Computed values

[DFT (PBEsol)] a 5-atom Ru cluster on TiN(111), with a full layer of NH in the places of the next N, unreacted with the surface (remark: the same calculation in r2SCAN+rVV10 missed its lab check; a much lower form may have been missed; rests on an intact structure that is metastable against reacting with the surface; an idealized termination): energy of the heaped or upright form less the flat-lying form = -3.12 eV
[rev-vdW-DF2] Pt_4 cluster on an h-BN monolayer, not reacted with the substrate (remark: the same calculation in r2SCAN+rVV10 missed its lab check; a much lower form may have been missed; the flat form may be barely stable, or a saddle): energy of the heaped or upright form less the flat-lying form = -2.12 eV